Computed values

tetragonal RuPdCaGe2 (space group I-4m2), neutral calcium monovacancy, 25 atoms per supercell, pure elements as reference by DFT-r2SCAN → defect formation energy 3.28 eV
hexagonal InZr4SiC2 (space group P-6m2), neutral indium monovacancy, cell size N_atoms = 32 by SG4 → near-Fermi-level density of states (DOS, window half-width ≈ 0.4 eV) 0.451 states/eV per atom